First-principles data

B3LYP-D3(BJ) predicts that HF with O=C(O)C(F)F at 275 °C and 15000 Pa (remark: the pressure is the additive's, beside 1,000 Pa of HF) has an additive-assisted transition-state energy on oxide of 0.24 eV.